Calculated properties

PET-OMAD-S (machine-learned potential) run on MgYAu₂ [Fm3̄m] finished: polycrystalline longitudinal sound velocity = 3.402 km/s, polycrystalline transverse sound velocity = 1.482 km/s, elastic Debye temperature θD = 183.7 K
HSE06 hybrid DFT run on Sc₂Co₃Ir₃B₄ [Cmmm] (remark: doubtful: it relaxed to a cell whose proportions differ from the given one's by over 8%) finished: polycrystalline longitudinal sound velocity = 6.455 km/s, polycrystalline transverse sound velocity = 3.633 km/s, elastic Debye temperature θD = 533.2 K
DFT (PBEsol) run on In₄AlP₃N₂ [Cm] finished: polycrystalline longitudinal sound velocity = 5.317 km/s, polycrystalline transverse sound velocity = 2.800 km/s, elastic Debye temperature θD = 344.3 K
PET-OMAD-S (machine-learned potential) run on AgPtCu4 [F-43m] finished: polycrystalline longitudinal sound velocity = 4.498 km/s, polycrystalline transverse sound velocity = 2.173 km/s, elastic Debye temperature θD = 311.4 K
PET-OMat-S (machine-learned potential) run on MgLu₂Ag [Fm3̄m] finished: polycrystalline longitudinal sound velocity = 3.358 km/s, polycrystalline transverse sound velocity = 1.871 km/s, elastic Debye temperature θD = 215.1 K
DFT (PBEsol) run on Ir₄Sb₃AsTe₄ [Cm] finished: polycrystalline longitudinal sound velocity = 4.652 km/s, polycrystalline transverse sound velocity = 2.618 km/s, elastic Debye temperature θD = 308.6 K
PET-OMat-S (machine-learned potential) run on Co₇Ga [Fm3̄m] finished: polycrystalline longitudinal sound velocity = 5.459 km/s, polycrystalline transverse sound velocity = 2.885 km/s, elastic Debye temperature θD = 429.2 K
PET-MAD-S 1.6+D3(BJ) (machine-learned potential) run on ordered Al₀.₇₅Ga₀.₂₅P₀.₅As₀.₂₅Sb₀.₂₅ [Pmm2] finished: polycrystalline longitudinal sound velocity = 5.694 km/s, polycrystalline transverse sound velocity = 3.236 km/s, elastic Debye temperature θD = 377.8 K
MACE-MPA-0 (machine-learned potential) run on TaRuNi₄ [F4̄3m] finished: polycrystalline longitudinal sound velocity = 6.066 km/s, polycrystalline transverse sound velocity = 3.152 km/s, elastic Debye temperature θD = 454.4 K
DFT (PBEsol) run on Ti₄Co₃Cu [Pmmm] finished: polycrystalline longitudinal sound velocity = 5.888 km/s, polycrystalline transverse sound velocity = 2.651 km/s, elastic Debye temperature θD = 379.1 K
PET-OMat-S (machine-learned potential) run on InNiSn [F4̄3m] finished: polycrystalline longitudinal sound velocity = 3.937 km/s, polycrystalline transverse sound velocity = 2.078 km/s, elastic Debye temperature θD = 254.0 K
MACE-MPA-0 (machine-learned potential) run on Al2In2NP2As [Pm] finished: polycrystalline longitudinal sound velocity = 5.297 km/s, polycrystalline transverse sound velocity = 2.710 km/s, elastic Debye temperature θD = 327.8 K